First-principles data

## Ag_n cluster (n = 3) adsorbed on a 1T-phase SnS2 monolayer, unreacted with the surface
rev-vdW-DF2 results
remark: the same calculation in r2SCAN+rVV10 missed its lab check
energy of the heaped or upright form less the flat-lying form: -0.39 eV

## hydroxyl-covered (0001) face of hexagonal La2O3 with an areal density of 10.0 OH nm⁻², reaction OH* + H2S → SH* + H2O (surface group's replacement), 1.20 nm² cell
r2SCAN+rVV10 results
zero-point correction to the adsorption energy before reaction: 0.06 eV